{"compound": "NbW3S2Se6", "space_group": "#156", "method": "PBE+D3(BJ)", "formation energy [eV atom⁻¹]": -0.7}
{"compound": "tetragonal WO3", "space_group": "#130", "method": "AM05", "remark": "doubtful: it includes the strain energy of another functional's geometry", "formation energy [eV atom⁻¹]": -2.1, "experiment": "WO3 (monoclinic, P21/c): formation enthalpy -842.7 kJ/mol, or -2.184 eV/atom (298 K)"}
{"compound": "Zn2SeTe", "space_group": "#156", "method": "PET-OMat-S+D3(BJ) (machine-learned potential)", "formation energy [eV atom⁻¹]": -0.5}
{"compound": "CoYC2", "space_group": "#38", "method": "GGA-PBE", "formation energy [eV atom⁻¹]": -0.4}